Formula	Space group	Case	Method	Remark	⟨ε$_⊥$⟩ [%]
CLi$_2$N$_2$	I4/mmm	+1% uniaxial strain along [001]	GGA-PBEsol	-	-0.454
InGaP2	P3m1	+2.4% uniaxial strain along [0001]	GGA-PBEsol	-	-0.493
LaCo2B2	I4/mmm	+2% uniaxial strain along [001]	GGA-PBEsol	-	-0.411
NiAs-type ScTe	-	-2.4% uniaxial strain along [0001]	GGA-PBEsol	-	1.177
AlBNP	P3m1	-1.5% uniaxial strain along [1-100]	GGA-PBEsol	-	0.259
AlB2-type B$_2$Ti	P6/mmm	-1.2% uniaxial strain along [1-100]	GGA-PBEsol	-	0.174
ordered Cd$_{0.5}$Zn$_{0.5}$Se	P-4m2	-1% uniaxial strain along [001]	GGA-PBEsol	doubtful	0.383
AlBP$_2$	R3m	+1% uniaxial strain along [11-20]	GGA-PBEsol	-	-0.185
NaN3	R-3m	+2% uniaxial strain along [0001]	r²SCAN	-	-0.768
InNaO$_2$	R-3m	-0.75% uniaxial strain along [0001]	GGA-PBEsol	-	0.115
tetragonal C$_2$Sr	-	-1% uniaxial strain along [110]	r²SCAN	-	0.127
wurtzite OZn	-	-1% uniaxial strain along [0001]	GGA-PBEsol	-	0.342
kotulskite (PdTe)	-	-3.6% uniaxial strain along [0001]	GGA-PBEsol	-	1.190
wurtzite GaN	-	-1% uniaxial strain along [0001]	GGA-PBEsol	-	0.198
alpha-Sc	-	-3% uniaxial strain along [0001]	GGA-PBEsol	-	0.610
moissanite-6H (CSi)	-	+1.5% uniaxial strain along [0001]	GGA-PBEsol	-	-0.132
anti-CdI2-type CTa$_2$	-	+2% uniaxial strain along [0001]	GGA-PBEsol	-	-0.439
Al3AsSb2	P3m1	+1.5% uniaxial strain along [0001]	GGA-PBEsol	-	-0.328
BeZnSeTe	R3m	+2% uniaxial strain along [0001]	GGA-PBEsol	-	-0.480
ordered Ga$_{0.5}$Al$_{0.5}$N	P4/mmm	-1.5% uniaxial strain along [110]	GGA-PBEsol	-	0.456
WC-type TeZr	-	-1.2% uniaxial strain along [0001]	r²SCAN	-	0.486
MAX-phase CGeTi$_2$	-	-1.5% uniaxial strain along [0001]	GGA-PBEsol	-	0.409
As$_2$CdO$_6$	P-31m	+1.5% uniaxial strain along [0001]	GGA-PBEsol	-	-0.235
alpha-H$_2$Mg	P4$_2$/mnm	+1% uniaxial strain along [110]	GGA-PBEsol	doubtful	-0.071